DFT results

r²SCAN with half a core hole predicts that an O atom (neighbours In at 2.06 Å (which has 5 O), In at 2.13 Å (6 O), In at 2.15 Å (5 O); 2.97 Å from the defect) at an O vacancy (charge +2; the missing O was bonded to 1 In and 2 Ga; nearest metals In at 2.1 Å, Ga at 2.6 Å, Ga at 2.7 Å, Zn at 3.2 Å and In at 3.3 Å) in amorphous 2:1:1 indium-gallium-zinc oxide (broadening = 1 eV, energy calibrated to expt. ZnO peak) (remark: such values missed their lab check; a learned potential made the glass) has an E_onset (O K-edge, σ = 0.25 Mb) of 531.08 eV, an O K-edge XAS intensity-weighted average energy (IWAE, 528–548 eV) of 538.31 eV, a position of the 1st of 3 absorption peaks at the O K edge of 533.2 eV, an O K-edge photoabsorption peak location (no. 2 of 3) of 537.9 eV and an O K-edge photoabsorption peak location (no. 3 of 3) of 543.4 eV.

rev-vdW-DF2 gives the reaction CCHCC* → CHC* + C2* on W(110) (remark: this method missed its lab check) an ETS − EIS, with the adsorbed reactant as initial state of 0.26 eV.

ωB97X-D3(BJ) predicts that the transition state of the gas-phase ligand exchange Ir(acac)(CO)2 + BCl3 → IrCl(CO)2 + BCl2OC(CH3)(CHC(CH3)(O)) (singlet path, step 2 of 2; acac: acetylacetonate) has an abs(ν_imag) of 46 1/cm and a total Hirshfeld charge of the reactant 1 fragment of 0.22 e.

HSE06 ΔSCF gives an O atom (bonded to 3 Si at 1.76 to 1.88 Å; 2.6 Å from the defect's centre; 1.6 Å into the Si from the interface) at interstitial H (charge +1; 0.5 Å into the amorphous SiO2 from the interface) in a stack of SiO2 on Si(001) (model 3) (remark: atoms' shifts narrowly missed their lab check; one small model of the interface; includes a wider rearrangement of the stack; includes this model's interface dipole) an O 1s XPS peak shift toward higher binding energy from the average position inside the amorphous SiO2 before the defect is introduced of 0.58 eV.

PBEsol predicts that anatase TiO2 with 2 Lu for Ti and 1 O vacancy in 12 formula units (lowest arrangement found, stress-free, space group P1, the ideal anatase cell's axes a ≤ b, single domain at 0 K and fixed strain) (remark: the same calculation in r2SCAN+rVV10 missed its lab check) has a large-signal permittivity along a over ±1 MV/cm of 52.4, a field-induced polarization along a at 1 MV/cm (stiffer sense) of 4.01 μC/cm2, a stored energy density at 1 MV/cm along a (stiffer field polarity) of 1.91 J/cm³, a P_ind at 1 MV/cm along the more polarizable of +a and −a of 5.09 μC/cm2 and a Wst (1 MV/cm, E ∥ a, softer sense) of 2.54 J/cm³.

r²SCAN+rVV10//rev-vdW-DF2 predicts that solid Hf(C5Me5)(C9H13N2)(Me)2 (C9H13N2 has SMILES CC(C)(C)N=Cc1ccc[n-]1) (molecular crystal, space group P21/c, Z = 4 in the primitive cell) (remark: the same calculation in rev-vdW-DF2 missed its lab check on differences between like compounds) has a ΔE_sub (static, no vibrations) of 141.8 kJ mol⁻¹ and an enthalpy of sublimation at 298 K, estimated as the static sublimation energy minus 2RT of 136.8 kJ mol⁻¹.

r²SCAN+rVV10 predicts that one NH3 molecule in amorphous SiO2 (remark: not checked against measurements; a learned potential made the glass) has a solution energy E_sol at the lowest-energy site (gas-phase reference, negative = bound, median over 5 simulation cells) of -0.74 eV and a ZPE-corrected solution energy at the most stable site (relative to the free gas, negative if bound, median of 5 cells) of -0.58 eV.

ωB97M-V/SMD//B3LYP-D4 with 12 explicit outer waters gives the reaction [TeOF4(OH)]⁻ + HF ⇌ [TeOF5]⁻ + H2O in aqueous solution (remark: not checked against measurements, and ωB97M-V/SMD's mean absolute error on binding constants is 1.8 log units) a log_10 K (25 °C) of -3.9 and a ΔG° of reaction at 25 °C of 22.2 kJ mol⁻¹.

B2GP-PLYP-D3(BJ)//ωB97X-D3(BJ) predicts that the gas-phase dissociation Zr(MeCp)Me(OMe) → Zr(MeCp)Me + OCH3 (remark: not checked against measurements) has a 0 K bond dissociation energy of 5.21 eV.

r²SCAN+rVV10//rev-vdW-DF2 gives the surface reaction Si2H6* + Br* → SiH3SiH2* + HBr* on the Si-terminated (112) surface of tetragonal MoSi2 (remark: the same calculation in rev-vdW-DF2 missed its lab check; a lower path, on which other bonds change too, may exist) an activation energy relative to the separately adsorbed reactants of 1.31 eV.

r2SCAN gives a free-standing 1.04 nm thick (100) film of RhAl (space group Pm-3m) (7 atomic layers, both faces Al-terminated) (remark: the relaxation wasn't fully converged; magnetic here, unlike the bulk, perhaps spuriously; functionals differ widely on its moments) a largest local magnetic moment on any atom of 0.27 Bohr magnetons, an algebraically smallest magnetic moment on any atom (largest moment defined as positive) of 0.00 Bohr magnetons and a signed sum of atomic magnetic moments in the 7-atom cell of 0.83 Bohr magnetons.

scalar-relativistic ωB97M-V gives the isolated neutral B–Au diatomic system (lowest-lying state found, central collision (b = 0), energy in the centre-of-mass frame) (remark: not checked against measurements) a minimum interatomic separation R_min in a collision at 1000 eV of 0.427 angstrom and a minimum interatomic separation R_min in a collision at 3000 eV of 0.2794 angstrom.

HSE06 gives the Cu_Hf defect in monoclinic HfO2 (charge +1, spin 1, about C1 symmetry, nucleus: O with 3 Hf at 2.07 to 2.17 Å and 1 O at 2.30 Å, 4.97 Å from the atom with the most spin) (remark: a lower, rearranged state exists; the ground state is unsure) a ¹⁷O A-tensor eigenvalue of smallest magnitude of -2.38 MHz, an intermediate-magnitude principal value of the ¹⁷O hyperfine tensor of -2.82 MHz, a principal component of A(¹⁷O) with the largest absolute value of -60.4 MHz and a core spin-polarisation contribution to A_iso(¹⁷O) of 16.3 MHz.

transition-state theory on rev-vdW-DF2//r²SCAN+rVV10 predicts that (dimethylamino)trimethylsilane adsorbed on amorphous Al2O3 bearing 7.2 fluorine atoms per square nanometer (surface cell area 1.11 nm²) (remark: not checked against measurements; one patch of a glass that a learned potential made; the slab has a lower form) has a kB T² d ln k_des/dT for molecular desorption at 250 °C of 1.60 eV, a log10 of the molecular desorption rate constant in s⁻¹ at 150 °C of 0.7, a log10 of the molecular desorption rate constant in s⁻¹ at 250 °C of 4.4, a log10 of the molecular desorption rate constant in s⁻¹ at 350 °C of 6.8 and a log10 of the molecular desorption rate constant in s⁻¹ at 450 °C of 8.6.

r2SCAN predicts that Zr substituting for Ni at the Σ5 (210)[001] symmetric tilt grain boundary in NiAl with the CsCl structure (on a Ni site at a distance of 1.6 Å from the grain boundary plane, 1 solute atom per 0.73 nm² of boundary) (remark: not checked against measurements; a lower, rearranged form isn't counted) has a segregation energy relative to a substitutional site in bulk NiAl (negative = favorable segregation) of -1.11 eV.

r²SCAN+rVV10//rev-vdW-DF2 gives the dissociation of adsorbed CCHCHCHCO into adsorbed CCHCHCHC and O on Ni(111) (remark: the same calculation in rev-vdW-DF2 missed its lab check) an ETS − EIS, with the adsorbed reactant as initial state of 0.80 eV.